Computed values

LAK on r2SCAN geometries gives a Ga atom (bonded to 4 O; to 5 O without the defect; 2.14 Å from the defect) at an O vacancy holding one H (charge -1; as H on metal; the missing O was bonded to 1 In, 1 Ga and 2 Zn; nearest metals Zn at 1.8 Å, Zn at 1.9 Å, Ga at 2.1 Å, In at 2.4 Å and In at 3.4 Å) in amorphous phase of In-Ga-Zn-O with 2:3:1 cation stoichiometry (remark: such values missed their lab check; a learned potential made the glass; metals trap two of the electrons, and in HSE06 such forms are almost never as stable as charge +1) a ⁷¹Ga C_Q of 47.8 MHz.

r2SCAN+rVV10 gives the band of the skeletal bend at Mo bonded to three N and O (mixed with the Mo-N stretch of N bonded to C and Mo; skeletal bend at C bonded to three C and N; the higher in wavenumber of 2 such; one mode per cell) at the reacting site after the step O-H* + Mo(NtBu)2(NMe2)2 → O-Mo(NtBu)2(NMe2)* + HNMe2 on hydroxylated (101) face of α-cristobalite SiO$_{2}$ with 4.9 OH nm⁻² present as single silanols (in-plane cell area of 1.6 nm²) (remark: the product may have lower forms) a contribution of the assigned motion to the band of 25 %.

optB88-vdW//rev-vdW-DF2 gives the reaction Ir(EtCp)(chd)(g) + 1/12 CH3OH(g) → Ir(s) + 13/6 chd(g) + 1/12 CO(g) (chd: 1,3-cyclohexadiene) (remark: this method missed its lab check, putting depositions too far uphill) a reaction energy from total electronic energies of 0.02 eV, a ΔG at 200 °C with each gas at 1 bar of -0.98 eV, a ΔG at 300 °C with each gas at 1 bar of -1.18 eV and a ΔG at 400 °C with each gas at 1 bar of -1.36 eV.

ωB97M-V/SMD//B3LYP-D4 with 12 explicit outer waters predicts that [WO$_{4}$]2- + C$_{3}$H$_{6}$O$_{3}$ = [WO$_{3}$(C$_{3}$H$_{4}$O$_{3}$)]2- + H$_{2}$O (aqueous) (ligand, in any protonation state: L-lactate) (remark: not checked against measurements, and ωB97M-V/SMD's mean absolute error on binding constants is 2.5 log units) has a log K$_{eq}$ at 25 °C of 5.2 and a ΔG°_rxn(25 °C) of -29.7 kJ/mol.

HSE06 predicts that In-site Ir (Ir$_\text{In}$) in ZnInGaO$_{4}$ in R3m (remark: spin-orbit coupling matters here, and is left out; less sure for a partly filled d or f shell; a charge may not be stable; the carriers may be the host's own; the host's gap may be too narrow) has a triple donor level (3+/2+) above E$_{v}$ of 0.01 eV and a triple donor level (3+/2+) below E$_{c}$ of 3.04 eV.

r2SCAN+rVV10//rev-vdW-DF2 gives Ru(CH3C(O)CHC(CH2)O)(acac) adsorbed on Al/Ru-terminated RuAl(110) (acac: acetylacetonate) (remark: the same calculation in rev-vdW-DF2 missed its lab check; the slab's lower magnetic state isn't used) a ΔE$_{form}$ (ref. Ru(s), CH$_{4}$(g), H$_{2}$O(g), H$_{2}$(g)) of 10.08 eV.

r2SCAN predicts that Si substituting for Ru at the coincidence interface of RuAl(110) with Si-terminated 3C-SiC(111) (substituting on the most compressed Ru site, one solute atom per 1.64 nm², matched at 13:20 surface cells, rotated by 16.1°, SiC strained by 0.8% and -1.3%) (remark: not checked against measurements; an idealized interface, with no sites tried inside the SiC; the host has moments that may be an artifact) has a solute segregation energy, referenced to a substitutional site in bulk RuAl (negative values favour segregation) of 0.27 eV.

BEEF-vdW on rev-vdW-DF2 geometries predicts that an ordered monolayer of the thiol C12H26S (R-SH → RS* + ½ H2, R = dodecyl) on bare tetragonal W2N(001), of the β-Mo2N type (5.46 molecules per nm², 1 per cell) (remark: not checked against measurements) has a substrate work function before coating of 4.18 eV.

harmonic transition-state theory on optB88-vdW//rev-vdW-DF2 predicts that the reaction Ni(tmeda)(C2H5)Cl* → Ni(tmeda)Cl* + C2H5* on Al-terminated NiAl(100) (tmeda: tetramethylethylenediamine) (remark: the same calculation in rev-vdW-DF2 missed its lab check on barriers; no saddle, as the path falls straight to the products) has a 300 °C reverse rate constant per site at unit coverages, log10(k/s⁻¹) of -9.4.

r2SCAN predicts that an ordered substitutional alloy with Pt occupying 1/16 of the Mo sites in Mo in Im$\bar{3}$m (neutral Mo$_{15}$Pt supercell, space group Pm-3m, uniaxial tension along [100], transverse stresses relaxed) has a strain energy at 1% tensile strain of 1.6 meV atom⁻¹, a strain energy at 2.5% tensile strain of 9.5 meV atom⁻¹, a strain energy at 5% tensile strain of 35.7 meV atom⁻¹, a strain energy at 7.5% tensile strain of 74.9 meV atom⁻¹, a strain energy at 10% tensile strain of 122.8 meV atom⁻¹ and a strain energy at 11.2% tensile strain of 148.4 meV atom⁻¹.

HSE06 gives the N–P complex (N$_\text{O}$–P$_\text{Si}$) in zircon-type ZrSiO$_{4}$ (charge +1, spin 1/2, about Cs symmetry, nucleus: O with 1 Si at 1.63 Å and 2 Zr at 2.12 to 2.32 Å, 2.82 Å from the atom with the most spin, mean of 2 alike) (remark: the sign means little, as η is near 1) a ¹⁷O NQCC of -2.75 MHz and an EFG asymmetry parameter η of 0.96.

HSE06 predicts that the Ca–Hf complex (Ca$_\text{Ga}$–Hf$_\text{Ga}$) in β-Ga$_{2}$O$_{3}$ (charge +1, spin 1/2, on the Ga site with 6 O at a mean 2.00 Å and the Ga site with 6 O at a mean 2.00 Å, about C1 symmetry, nucleus: Hf with 6 O at 1.96 to 2.16 Å, part of the defect, 5.16 Å from the atom with the most spin) has a N↑ − N↓ in the atom's Voronoi cell of 0.000 electrons.

r2SCAN gives O on P's site next to Si on In's site in zinc-blende InP in F-43m (charge 0, Cs symmetry, local vibrational mode: the 7th highest of 8, in a phonon gap) (remark: its lab check passed, but had no case like this) a harmonic ¹⁶O → ¹⁸O isotope shift for the defect O atom of -3.5 cm-1 and a harmonic vibrational frequency shift on substituting ³⁰Si for the defect's ²⁸Si of -0.9 cm-1.

ωB97M-V/C-PCM//B3LYP-D4 gives the reaction in which HO$_{2}$⁻ in water oxidizes the silicon–silicon bond of the Si model cluster SiH(SiH$_{3}$)$_{2}$-SiH$_{3}$ (no further explicit waters, etchant at 1 mol/L, an alternative to the lowest path found, multistep oxidation) (remark: this method missed its lab check; rough, as a constrained structure stands in for a saddle; with so few waters the barrier may be far off) a ΔG‡ at 25 °C (maximum rise in G from the reactants or any prior minimum) of 30.3 kJ/mol.

HSE06+D3(BJ) predicts that an O dangling bond (backed by two Hf) with F in place of the O near the interface of amorphous HfO2 on monolayer MoS2 (1.2 Å into the a-HfO$_{2}$ from interface 1) (remark: one site in one model) has a net magnetic moment (spin only) in charge state 0 of 0.00 μ_B, a shortest bond distance from the F atom, to a neighbouring Hf, charge state 0 of 2.092 Å and an IAO atomic charge of F for the defect in charge state 0 of -0.52 e.

r2SCAN+rVV10 gives the band of the antisymmetric C-H stretch of CH3 bonded to N (the lower in wavenumber of 2 such; 6 modes per cell) at the reacting site after the step C-H* + Hf(NMe2)4 → C-Hf(NMe2)3* + HNMe2 on diamond(111) with one C–H bond at each surface C atom (in-plane cell area of 0.9 nm²) (remark: the product may have lower forms) an ω$_{harm}$ (lowest mode of the band) of 2961 cm-1 and a highest harmonic frequency in the band of 2972 cm-1.

r2SCAN ΔSCF on r2SCAN+rVV10 geometries gives a surface W atom (bonded to 10 W, and to C of the adsorbate; level with the adsorbate-free surface's top heavy atom; one of 2 alike) beside the adsorbed product of the step CoCp2 → Co(C5H5)* + C5H5* on bare W(110) slab (areal coverage of 0.88 per square nanometer) (remark: its lab check passed, but had no case like this; the product may have lower forms) a W 4f7/2 core-level binding energy (CLBE, Fermi-level reference, aligned to one measured peak) of 31.08 eV, a binding energy offset of the tungsten 4f7/2 photoemission peak from the substrate's own peak of -0.31 eV, an initial-state contribution to the W 4f7/2 core-level shift relative to the substrate peak of -0.17 eV and a W 4f7/2 core-level shift from the substrate line (final-state part only) of -0.14 eV.

r2SCAN+rVV10 predicts that the polar Pca2₁ phase of Hf$_{0.5}$Zr$_{0.5}$O$_{2}$ with 3.12 cat.% Ca and 3.12 cat.% W (no applied stress, one quasirandom Hf$_{15}$Zr$_{15}$CaWO$_{64}$ supercell, single-domain homogeneous reversal, Pbcm-mediated, O crossing from one side of the cation planes to the other) has a volume per cation site at the transition state of 32.80 Å³ and a calculated bandgap (at the transition state) of 2.80 eV.

HSE06 predicts that Ga-site Re (Re$_\text{Ga}$) in CuAu-type InGaAs$_{2}$ (spin-polarized, total moment 1 μB at charge state +1 and 0 μB at charge state 0) (remark: such energies were too low in their lab check) has a vertical PL energy, conduction band electron captured by the defect at q = +1 of 0.14 eV, a vertical excitation energy from the defect level to the CBM, initial charge state 0 of 0.29 eV, a vertical emission energy for recombination of a valence band hole with the defect in charge state 0 of 0.34 eV and an E$_{abs}$ for hole photoemission to the valence band from q = +1 (vertical) of 0.49 eV.

PBEsol ΔSCF on r2SCAN+rVV10 geometries predicts that an F atom (in C2F3O2; bonded to C, and to Y of the surface) of the adsorbed product of the step OH* + CF3COOH → O2CCF3* + H2O on hydroxylated bixbyite Y2O3(111), with 3.1 bridging OH per nm² (coverage 0.52 per nm²) (remark: its lab check passed, but had no case like this; the product may have lower forms) has a BE(F 1s) relative to E$_{vac}$ of the surface prior to adsorption (single-line experimental calibration) of 692.86 eV.

LDA predicts that the polar Pca2₁ phase of Hf$_{0.5}$Zr$_{0.5}$O$_{2}$ with 3.12 cat.% Sr and 3.12 cat.% W (fully relaxed, one Hf$_{15}$Zr$_{15}$SrWO$_{64}$ special quasirandom structure (SQS), single-domain, x_1 along the long axis and x_3 along P, with P referenced to fluorite) (remark: not checked against measurements) has a C$_{44}$ of 87 GPa, a C$_{55}$ of 91 GPa and a C$_{66}$ of 130 GPa.

RPBE//r2SCAN+rVV10 gives the reaction Al(NH3)2* + 3 F* → Al vacancy + AlF3(NH3)2(g) at a top Al atom (originally bonded to 5 F) on α-AlF3(11-20) (1.39 nm² cell) (remark: not checked against measurements; a state may be metastable) a desorption energy of the etching product of 2.42 eV.

transition-state theory on r2SCAN+rVV10 gives one triplet O2 molecule in amorphous phase of TiO$_{2}$ (one amorphous cell, at the diffusion path's bottleneck, nearest atom 1.35 Å from its center in the gas-free matrix, minimum penetrant–matrix distance O–Ti 2.16 Å) (remark: not checked against measurements; a learned potential made the glass; bonds of the glass change; the search can miss sites where the gas takes an electron or reacts; what the saddle joins is unconfirmed; the gas is partly an ion, which semilocal DFT favours; some of the gas's spin passes to the glass; the barrier is only a lower bound for its path; a lower path may be missing; the top is approximate, as no saddle converged; uncertain by an order of magnitude or more; a real film may be far more permeable) a cell-specific log10 permeability (mol/(m s Pa), dilute gas, T = 25 °C) of -73.8, a cell-specific log10 permeability (mol/(m s Pa), dilute gas, T = 200 °C) of -52.4 and a cell-specific log10 permeability (mol/(m s Pa), dilute gas, T = 400 °C) of -41.5.

LAK on r2SCAN geometries predicts that a Ga atom (bonded to 4 O; 3.32 Å from the defect) at an O vacancy with two H 3.4 and 5.8 Å away (charge +2; as one H on metal and a hydroxyl; the missing O was bonded to 2 Ga and 1 Zn; the metals nearest to the vacant site are Ga at 1.7 Å, Ga at 2.0 Å, Zn at 2.2 Å, Ga at 3.3 Å and Zn at 3.4 Å) in amorphous gallium-zinc oxide (2:1 Ga:Zn) (remark: such values missed their lab check; a learned potential made the glass; includes a lasting rearrangement of the glass) has a ⁷¹Ga C_Q of 17.4 MHz.